formula & system & functional & remark & layer-averaged cation Bader charge (cation layer 7) [e] & layer-averaged cation Bader charge (cation layer 8) [e] \\
\hline
orthorhombic (Pca2_1) Hf$_{0.5}$Zr$_{0.5}$O$_{2}$(001) ferroelectric capacitor with W(110) electrodes at zero bias & 8 cation planes thick, ordered alloy, bcc W strained to fit the film, single domain, polarization counted from cubic fluorite, with Ga in place of all the outermost cations and 1/2 O removed for each outermost cation at its top interface, polarized toward the top interface, planes counted from the interface that the polarization points away from & r²SCAN+rVV10 & not checked against measurements; an interface reacted & 2.67 & 1.07 \\